First-principles data

* (110)-oriented rutile SnO2 with a bare surface, ligand transfer O* + SO2Cl2 → O-SO2Cl* + Cl*, which hands Cl to a top Sn atom (originally bonded to 5 O), 1.29 nm² cell: r2SCAN+rVV10 (remark: sensitive to the slab's thickness) Cl-Sn distance at the transition state (a bond that the reaction forms) 2.56 Å, S-O distance at the transition state (a bond that the reaction forms) 2.10 Å, S-Cl distance at the transition state (a bond that the reaction breaks) 2.45 Å, lower bound on the transition state's imaginary frequency 125 cm-1